Crystal & Symmetry & Method & Remark & Net moment [μB/atom] \\
\hline
Zn$_{3}$GeO$_{5}$ & #166 & DFT (r2SCAN) & - & 0.00 \\
LaMgNiN3 & P4mm & DFT (r2SCAN) & the magnetic order is undecided & 0.17 \\
AgSc2O2(PO4) & P42/mcm & r2SCAN+rVV10 & - & 0.00 \\
InNbRuS5 & I41/amd & r2SCAN+rVV10 & the magnetic order is undecided & 0.00 \\
Ba$_{4}$Hf$_{3}$Ta$_{8}$O$_{23}$ & #164 & DFT (r2SCAN) & - & 0.00 \\
In5AlO4 & P4/nmm & DFT (r2SCAN) & - & 0.00 \\
Pr$_{2}$Co$_{2}$In & #141 & DFT (r2SCAN) & 4f moments left out & 0.39 \\
CaPbMn2O6 & Pmc21 & r2SCAN+U & - & 0.60 \\
SbBSeS$_{3}$ & #14 & DFT (r2SCAN) & - & 0.00 \\
Ca$_{3}$Co$_{2}$O$_{5}$ & #164 & r2SCAN+U & the magnetic order is undecided & 0.00 \\
ZnGe(NH$_{3}$)$_{2}$(NH)S$_{2}$ & #146 & hybrid DFT (HSE06) & - & 0.00 \\
LiMnP & #189 & DFT (r2SCAN) & - & 0.00 \\
Ti$_{7}$CrGa$_{4}$ & #194 & DFT (r2SCAN) & - & 0.12 \\
NaLiMgS$_{2}$ & #156 & r2SCAN+rVV10 & - & 0.00 \\
Mn$_{2}$IF$_{3}$ & #7 & r2SCAN+U & - & 0.00 \\
MgC & #166 & r2SCAN+rVV10 & - & 0.00 \\